| formula | space group | theory | reciprocal of the direction-averaged inverse hole effective mass [mₑ] |
|---|---|---|---|
| orthorhombic GaAlS3 | No. 62 | rev-vdW-DF2 | 2.830 |
| AlGa2S3 | Cm | TASK | 1.093 |